First-principles data

Within r2SCAN+rVV10, a (0001)-oriented surface of tin(IV) selenite (#147) is found to have an E_vac − E_VBM of 6.23 eV.